Crystal  Space group  Theory  Result  measured
La3Th2Ti2N8  I4mm  DFT (r2SCAN)  calculated band gap 0.00 eV  -
MoN (10-11)  P6₃/mmc  DFT (r2SCAN)  work function 4.55 eV  MoN (phase not stated): work function 5.33 eV (capacitor top electrode material)